Computed values

Hg2AgBSe4 (space group P1), no spin by r2SCAN+rVV10 -> volumetric mass density 7.39 g/cm³, E_coh per atom 2.88 eV per atom
Ti2TaC2Bi (space group P63/mmc) by DFT-r2SCAN -> volumetric mass density 9.98 g/cm³, decomposition energy (negative if stable) 69 meV per atom, E_coh per atom 6.49 eV per atom, DOS at the Fermi level 0.47 per eV per atom
BeMgSe2 (space group Pna21) by DFT-r2SCAN -> volumetric mass density 3.71 g/cm³, decomposition energy (negative if stable) 39 meV per atom, E_coh per atom 3.81 eV per atom
Cd2Nd2Ba2H (space group I-4) by r2SCAN+rVV10 -> volumetric mass density 5.86 g/cm³, decomposition energy (negative if stable) 48 meV per atom, DOS at the Fermi level 0.81 per eV per atom